According to r2SCAN, hafnium on the germanium site in zinc-blende Ge₀.₅Si₀.₅ (modeled as ordered, uncharged defect, with off-centering of the hafnium atom) has an on-site force constant of Hf along the softest direction of 4.8 eV/Å², a Hf self-force constant in the principal direction of intermediate stiffness of 17.5 eV/Å² and an on-site spring constant k_max of hafnium in the direction of greatest stiffness of 17.5 eV/Å².